Q: What does rVV10 give for Y incorporated on the Nb sublattice in 2H-niobium disulphide (P63/mmc, no. 194) (1 out of 8)?
A: The substitutional energy is -0.18 eV.